First-principles data

We ran MACE-MPA-0 (machine-learned potential) on LiTlO [Pmmn] (remark: doubtful: it relaxed to a cell whose proportions differ from the given one's by over 8%) and found that its E$_{form}$ is -1.32 eV per atom.
We ran SevenNet-l3i5 (machine-learned potential) on WTe$_{2}$ [P6$_{3}$mc, No. 186] (remark: doubtful: it includes the strain energy of another functional's geometry) and found that its E$_{form}$ is -0.03 eV per atom. As measured, WTe2 (Pmn21) has a formation enthalpy of -38 kJ/mol (single crystal, 298.15 K, fluorine combustion calorimetry).
When Os$_{4}$Ni$_{5}$ [I4/mmm, No. 139] is calculated with r²SCAN, the E$_{form}$ is 0.19 eV per atom.
We ran N12 on SrYFe$_{2}$O$_{5}$ [P4/mmm, No. 123] (remark: doubtful) and found that its E$_{form}$ is -2.12 eV per atom.
We ran rVV10 on Sn$_{4}$Te$_{3}$SeH$_{4}$I$_{4}$ [R3m, No. 160] and found that its E$_{form}$ is -0.05 eV per atom.
When PbZr$_{5}$C$_{3}$Ge$_{3}$ [P3m1, No. 156] is calculated with PET-MAD-S 1.6 (machine-learned potential), the E$_{form}$ is -0.11 eV per atom.
We ran HSE06 on Ca$_{2}$MgAg$_{4}$Al$_{3}$ [P$\bar{4}$m2, No. 115] (remark: doubtful: it includes the strain energy of another functional's geometry) and found that its E$_{form}$ is -0.21 eV per atom.
When TaAg [P4/nmm, No. 129] is calculated with r²SCAN, the E$_{form}$ is 0.31 eV per atom.